Q: What does scalar-relativistic r2SCAN give for an isolated pair of neutral Tc and Te atoms (lowest electronic state found, relative to the separate atoms) (remark: not checked against measurements; r2SCAN's free Tc atom has a configuration that isn't the lowest in CCSD(T))?
A: The interaction energy (1.1 Å apart) is 170.3 eV, the interaction energy (1.2 Å apart) is 112.7 eV, the interaction energy (1.3 Å apart) is 74.54 eV, the interaction energy (1.4 Å apart) is 48.75 eV, the interaction energy (1.5 Å apart) is 31.37 eV and the interaction energy (1.6 Å apart) is 19.29 eV.